{"compound": "Al₂B₄AsP₃Sb₂", "space_group": "Cm", "method": "DFT-PBEsol", "bulk elastic modulus [GPa]": 105}
{"compound": "Y4ZnAl3", "space_group": "P4/mmm", "method": "PET-OMat-S (machine-learned potential)", "bulk elastic modulus [GPa]": 62}
{"compound": "HfZrTi2N4", "space_group": "Pmm2", "method": "DFT-PBEsol", "bulk elastic modulus [GPa]": 276}
{"compound": "AgAlSiTe₄", "space_group": "I4̄", "method": "DFT-PBEsol", "bulk elastic modulus [GPa]": 34}
{"compound": "NbCu", "space_group": "P4/mmm", "method": "PET-MAD-S 1.6 (machine-learned potential)", "bulk elastic modulus [GPa]": 159}
{"compound": "CuAlSn2O6", "space_group": "R3", "method": "rigid-ion Morse (force field)", "bulk elastic modulus [GPa]": 164}
{"compound": "In₂Al₃P₂As₃", "space_group": "R3m", "method": "DFT-PBEsol", "bulk elastic modulus [GPa]": 70}
{"compound": "Co₂PdNi₂", "space_group": "C2/m", "method": "DFT-PBEsol", "bulk elastic modulus [GPa]": 224}
{"compound": "Ba₅SSe₄", "space_group": "Immm", "method": "PET-OMAD-S (machine-learned potential)", "bulk elastic modulus [GPa]": 39}
{"compound": "VCo3Ga4", "space_group": "P4/mmm", "method": "MACE-MPA-0 (machine-learned potential)", "bulk elastic modulus [GPa]": 159}
{"compound": "ScInAl2N4", "space_group": "C2/m", "method": "PET-OMat-S+D3(BJ) (machine-learned potential)", "bulk elastic modulus [GPa]": 222}
{"compound": "ScAlPAs", "space_group": "Cc", "method": "PET-OMat-S (machine-learned potential)", "bulk elastic modulus [GPa]": 64}
{"compound": "PbTiF₆", "space_group": "Fm3̄m", "method": "DFT (LDA)", "bulk elastic modulus [GPa]": 64}
{"compound": "Zr₂AuAl₃", "space_group": "R3̄m", "method": "PET-OMat-S (machine-learned potential)", "bulk elastic modulus [GPa]": 119}
{"compound": "La₆CuAuGa₄", "space_group": "I4/mmm", "method": "PET-OMat-S (machine-learned potential)", "bulk elastic modulus [GPa]": 53}
{"compound": "PtAg₈", "space_group": "I4/mmm", "method": "DFT-PBEsol", "bulk elastic modulus [GPa]": 133}
{"compound": "W₂IrRu", "space_group": "P4/mmm", "method": "PET-OMAD-S (machine-learned potential)", "bulk elastic modulus [GPa]": 323}
{"compound": "Cd₄STe₃", "space_group": "I4̄2m", "method": "Stillinger-Weber (force field)", "bulk elastic modulus [GPa]": 47}
{"compound": "NbPdS₂", "space_group": "P6̄m2", "method": "DFT-PBEsol", "bulk elastic modulus [GPa]": 126}
{"compound": "CaRhP", "space_group": "P-6m2", "method": "DFT-PBEsol", "bulk elastic modulus [GPa]": 99}
{"compound": "CuSn₃O₄", "space_group": "Amm2", "method": "rVV10", "bulk elastic modulus [GPa]": 35}
{"compound": "K₂RbSc₃Se₆", "space_group": "Cm", "method": "PET-MAD-S 1.6+D3(BJ) (machine-learned potential)", "bulk elastic modulus [GPa]": 43}
{"compound": "Hg₄Zn₄Se₇S", "space_group": "P1", "method": "Stillinger-Weber (force field)", "bulk elastic modulus [GPa]": 61}
{"compound": "Cd₂Be₂S₃Se", "space_group": "Pmm2", "method": "PET-OMat-S (machine-learned potential)", "bulk elastic modulus [GPa]": 66}
{"compound": "orthorhombic CdP₂", "method": "DFT-PBEsol", "bulk elastic modulus [GPa]": 64}
{"compound": "Tl2Ga2STe3", "space_group": "P3m1", "method": "r²SCAN+D3(BJ)", "bulk elastic modulus [GPa]": 24}
{"compound": "VCr2Rh9", "space_group": "P-3m1", "method": "DFT-PBEsol", "bulk elastic modulus [GPa]": 277}
{"compound": "Pt4Al3Sn5", "space_group": "P-43m", "method": "PET-OMAD-S (machine-learned potential)", "bulk elastic modulus [GPa]": 111}
{"compound": "Na₂SrSiO₄", "space_group": "I4̄2m", "method": "DFT-PBEsol", "bulk elastic modulus [GPa]": 75}
{"compound": "In₃GaAlN₅", "space_group": "R3m", "method": "PET-OMat-S (machine-learned potential)", "bulk elastic modulus [GPa]": 136}
{"compound": "WMn₂Si", "space_group": "Fm3̄m", "method": "DFT (LDA)", "bulk elastic modulus [GPa]": 315}
{"compound": "Ta₂AgAl₅", "space_group": "P4/mmm", "method": "DFT-PBEsol", "bulk elastic modulus [GPa]": 137}